- NaLiVO2 [Cm], -0.75% uniaxial strain along [010]: MACE-MPA-0 (machine-learned potential) energy relative to the unstrained cell 0.275 meV/atom, uniaxial stress, positive in tension -0.862 GPa
- Cs2Ni3P2I2 [Fmm2], at 2 GPa: DFT-PBEsol longest distance from Cs to its first shell of neighbours 3.889 Å, change in volume -10.25 %